Calculated properties

NbReSi (P-62m), r2SCAN structure by r2SCAN with spin–orbit coupling => Sharvin conductance per unit area through the (0001) plane 0.543 ×10¹⁵ S/m², Sharvin conductance per unit area through the (101̄0) plane 0.298 ×10¹⁵ S/m², Sharvin conductance per unit area through the (112̄0) plane 0.299 ×10¹⁵ S/m², Sharvin conductance per unit area through the (101̄1) plane 0.498 ×10¹⁵ S/m²
a shorted capacitor of polar (Pca21) Hf0.5Zr0.5O2 (001) between Ti-ended TiN(111) electrodes, 8 cation planes thick, ordered alloy, rock-salt TiN strained to fit the film, abrupt single-domain model, polarization counted from cubic fluorite, with 1/6 O removed for each outermost cation at its top interface, polarized toward the top interface by spin-polarized r2SCAN+rVV10 on geometries relaxed without spin (remark: not checked against measurements; the reference film became distorted at an interface; includes any change in the interface's reconstruction) => uncorrected oxygen removal energy at the stoichiometric interface with respect to O₂ at 0 K 6.62 eV per O removed
gaseous MoCl5(hmds), hmds: bis(trimethylsilyl)amido by PBE0-D3(BJ) => μ 6.93 D, highest occupied molecular orbital eigenvalue, ε_HOMO -7.90 eV, computed E_LUMO − E_HOMO 3.12 eV, zero-point correction 624.4 kJ mol⁻¹, molar entropy under standard conditions of pressure, 298 K 700 J/(mol K), harmonic frequency of the strongest IR band 846 cm-1
amorphous In-Zn oxide (In:Zn = 1:5), H atom (neighbours Zn at 1.66 Å (which has 3 O), Zn at 1.81 Å (3 O); nearest O at 2.73 and 2.86 Å) at an O vacancy holding one H (charge +1; as H on metal; the missing O was bonded to 4 Zn; nearest metals Zn at 2.0 Å, Zn at 2.1 Å, Zn at 2.2 Å, Zn at 2.6 Å and Zn at 3.6 Å) by HSE06 on r2SCAN geometries (remark: such values missed their lab check, which had only other elements; a learned potential made the glass; includes a lasting rearrangement of the glass) => ²H NMR quadrupolar coupling parameter C_Q 0.057 MHz, electric-field-gradient (EFG) asymmetry η 0.44
S-substitutional As in freestanding ML 2H-WS₂ by dielectric-dependent range-separated hybrid r2SCAN => q at EF = E_VBM + Eg/2 -1 e, largest stable q (signed) 1 e, most negative stable charge state -1 e
the aqueous cleavage of the Sn-N bond of Sn(OH)3-NHSn(OH)3 (a cluster model of the oxidised surface of a nitride of Sn) by water, 3 further explicit waters, in pure water, hydrolysis by ωB97M-V/C-PCM//B3LYP-D4 (remark: this method missed its lab check; the change with temperature is unreliable; the metal has fewer neighbors than in many solids, so may react far more easily than its film; the metal may hold too few waters; ωB97M-V's barriers on metals are below measured ones; forms with a further bridge, which can be much lower, were left out) => log10 of the per-bond transition state theory rate in s⁻¹ at 80 °C in pure H2O 5.1, log10 of the per-bond transition state theory rate in s⁻¹ at 160 °C in pure H2O 6.6
Mo₂N (I4₁/amd, #141), randomly placed N vacancies, 19% of N sites, equivalent to 6.2 per 100 total lattice sites by r2SCAN on PBEsol geometries (remark: the perfect host distorts too; even the perfect host changes shape in PBEsol, so it may not keep this structure) => approx. Mo share of PDOS(EF) 97 %, approx. N share of PDOS(EF) 3 %
acid dissociation equilibrium C₅H₂F₆O₂ ⇌ H⁺ + C₅HF₆O₂⁻ in aqueous solution, ligand, in any protonation state: hexafluoroacetylacetonate by DLPNO-CCSD(T)/CBS//B3LYP-D4 plus ωB97M-V/SMD solvation with no outer waters and a literature proton hydration energy (remark: the same calculation in ωB97M-V/SMD missed its lab check; the method's mean absolute error on like measurements is 3.2 log units) => dissociation constant (pKa, 25 °C) 2.0
clean Mo(110) vs. amorphous SiO₂ with 4.1 OH/nm², initial uptake of GaCl3 after the inhibitor aniline (100 Pa; a layer with a one-molecule gap in each cell wherever it stays), P_prec = 10 Pa by transition-state theory on rev-vdW-DF2//r2SCAN+rVV10 (no better than guessing on published processes) (remark: this method missed its lab check on sticking probabilities; first steps on ideal surfaces, not a film's selectivity; one patch of a glass that a learned potential made; the slab has a lower form; this approach missed its lab check on selectivity; uptake on Mo(110) may be too high) => base-10 logarithm of the uptake rate on Mo(110) relative to SiO₂ at 150 °C 1.0, base-10 logarithm of the uptake rate on Mo(110) relative to SiO₂ at 250 °C 1.5, base-10 logarithm of the uptake rate on Mo(110) relative to SiO₂ at 350 °C 2.0
amorphous In-Ga oxide (In:Ga = 1:1), In atom (bonded to 5 O; 3.25 Å from the defect) at an O vacancy holding one H (charge -1; as H on metal; the missing O was bonded to 3 In; nearest metals In at 1.7 Å, In at 1.9 Å, In at 2.4 Å, Ga at 3.4 Å and In at 3.4 Å) by r²SCAN (remark: such values missed their lab check, which had only other elements; a learned potential made the glass; metals trap two of the electrons, and in HSE06 such forms are almost never as stable as charge +1) => ¹¹⁵In C_Q 160 MHz, electric-field-gradient (EFG) asymmetry η 0.87
AlCu₃ (Pmmn, #59), Al_Cu, 4e Cu sublattice, a axis shorter than b axis by PBEsol + defect scattering theory (remark: not checked against measurements) => Δρ0,avg/c in the dilute limit 2.46 μΩ cm per at.%
dissociative electron attachment to gas-phase IrH₂F yielding H⁻ and IrHF by B2GP-PLYP-D3(BJ)//ωB97X-D3(BJ) (remark: not checked against measurements; a ground state's spin is unsure) => reaction threshold energy from thermochemistry at 0 K 2.61 eV
a-InGaZnO₄ model prepared by cooling at 3 K/ps, Zn atom (neighbours O at 1.92, 1.97, 2.01 and 2.12 Å; nearest metal Ga at 2.80 Å; 1.83 Å from the defect) at an O vacancy (charge +1; the missing O was bonded to 1 In, 1 Ga and 1 Zn; nearest metals Ga at 1.6 Å, Zn at 1.8 Å, In at 2.0 Å, Zn at 3.4 Å and In at 3.4 Å) by LAK on r2SCAN geometries (remark: not checked against measurements; a learned potential made the glass; the isotropic part lacks core polarization; this form is never the stable one in HSE06) => isotropic ⁶⁷Zn hyperfine coupling constant 21.7 MHz, ⁶⁷Zn hyperfine principal value (smallest in magnitude) 19.2 MHz, principal value of A(⁶⁷Zn) with the second-largest magnitude 20.6 MHz, ⁶⁷Zn HFC tensor principal value of greatest magnitude 25.3 MHz
gaseous IrOBr2, name: dibromooxoiridium by ωB97M-V//ωB97X-D3(BJ) => energy change of the cation on relaxation from the neutral geometry -0.21 eV, E(anion, optimized) − E(anion, neutral geometry) -0.57 eV
amorphous SiO₂ with 4.1 OH per 100 Å² of surface, reaction O-H* + MoCp2H2 → O-MoH(C5H5)2* + H2 (MoCp2H2 = bis(cyclopentadienyl)dihydridomolybdenum) at a full inhibitor layer of (dimethylamino)trimethylsilane (bound by SiMe3(NMe2) + H* → SiC3H9* + C2H7N; 2.8 per nm²), less one molecule per cell,, 1.45 nm² periodic slab model by rev-vdW-DF2//r2SCAN+rVV10 (remark: not checked against measurements; one patch of a glass that a learned potential made; the slab has a lower form) => adsorbed-product state energy with respect to the isolated reactants 0.18 eV, E(separated products) − E(separated reactants) 0.07 eV
cation-codoped polar orthorhombic ZrO₂ containing Gd (3.12% of cation sites) and Ta (3.12% of cation sites), at zero stress, single quasirandom Zr₃₀GdTaO₆₄ supercell without domain walls, tensor axes: 1 long axis, 3 along P (P = 0 in fluorite) by HSE (remark: not checked against measurements) => elastic tensor component C11 337 GPa, elastic tensor component C22 398 GPa, elastic tensor component C33 389 GPa, elastic tensor component C23 129 GPa, elastic tensor component C13 96 GPa, elastic tensor component C12 130 GPa
cyclo-CCCH₂CH₂CHCHCH₂CH₂ adsorption structure on Ru(0001) by RPBE//rev-vdW-DF2 (remark: the same calculation in rev-vdW-DF2 missed its lab check) => formation energy referenced to gas-phase CH₄ and H₂ 9.24 eV
Si–C bond scission by water in the low-k SiOCH cluster model Si(OSiH₃)₃–CH₃ under aqueous conditions, associative route in pure H₂O, 3 explicit waters in addition to the reactants by ωB97M-V/C-PCM//B3LYP-D4 (remark: this method missed its lab check; the change with temperature is unreliable) => log10 of the per-bond transition state theory rate in s⁻¹ at 80 °C in pure H2O -20.3, log10 of the per-bond transition state theory rate in s⁻¹ at 160 °C in pure H2O -16.1
the gas-phase oxidative addition Co(CH2CHCH2)(CO)2 + SiH2Cl2 → CoH(CH2CHCH2)(SiHCl2)(CO)2 by ωB97M-V//ωB97X-D3(BJ) (remark: this method missed its lab check on transition metals' reaction enthalpies; a species has a lower, rearranged form; the bond is only partly broken in the product) => H(products) − H(reactants) at 298 K -54.9 kJ mol⁻¹, Gibbs free energy of reaction at 100 °C and 1 bar 12.9 kJ mol⁻¹, Gibbs free energy of reaction at 200 °C and 1 bar 31.6 kJ mol⁻¹, Gibbs free energy of reaction at 300 °C and 1 bar 50.1 kJ mol⁻¹, Gibbs free energy of reaction at 400 °C and 1 bar 68.6 kJ mol⁻¹
zinc blende GaN with Sc on 45.8% of the cation sites, stress-free, one quasi-random Ga26Sc22N48 cell by r²SCAN => a 4.671 Å
diamond cubic Si (Fd3̄m, #227), Hfᵢ, charge 0, spin 1, about C3v symmetry, nucleus: Si with 4 Si at 2.34 to 2.46 Å and 1 Hf at 2.77 Å, 2.77 Å from the atom with the most spin, mean of 3 alike by DD-PBE0 on HSE06 geometries (remark: the ground state is unsure; sensitive to the k-mesh; the isotropic part lacks core polarization) => Si-29 contact hyperfine constant -1.21 MHz, ²⁹Si dipolar hyperfine coupling T (A∥ = a_iso + 2T) -5.40 MHz
H loss from (SiH₃)₂O⁺ to give SiH₂(OSiH₃)⁺ in the gas phase by ωB97M-V//ωB97X-D3(BJ) (remark: not checked against measurements) => energy change on dissociation at 0 K 0.30 eV
vacancy-compensated Ba-doped Pca2₁ HfO₂, Ba on 3.12% of cation sites and vacancies on 1.56% of O sites, film orientation (001), +3% biaxial strain, Hf₃₁BaO₆₃ simulation cell, one quasi-random structure by LDA (remark: not checked against measurements) => one third of the trace of the static dielectric tensor at fixed strain 25.5, film k value (static, out-of-plane, fixed strain) 25.5, mean high-frequency relative permittivity 5.12, long-axis (a) static dielectric constant, strain-clamped 21.8, static relative permittivity εr along the b axis at constant strain 29.0, ε33^S (static, polar axis c) 25.5
C at the fcc Cu Σ13(320)[001] STGB, areal solute density 1.45 atoms/nm² by r²SCAN (remark: this method missed its lab check) => ΔE_seg of the lowest-energy segregation site vs. the most stable bulk Cu site (negative = favourable) -0.70 eV